DFT results

formula & system & functional & remark & shortest bond from adsorbate F to surface W [Å] \\
\hline
TaF5 adsorbed on bare W(110) & coverage 0.88 per nm², intact & vdW-DF2 & at best metastable, as a reacted form is lower in r2SCAN+rVV10 & 2.30 \\